[r2SCAN] AlGaO₁₂W₃ (#198): net magnetization = 0.00 μB per atom
[LDA] rock-salt ZrC (Fm-3m), (100) surface: work function φ = 4.38 eV; vs measured: ZrC (Fm-3m): work function = 3.8 eV